formula	case	method	work function [eV]
PtFe3	slab model of the (111) surface, thickness of about 8 Å, with substitution of the outermost Pt by Ni	r2SCAN	4.84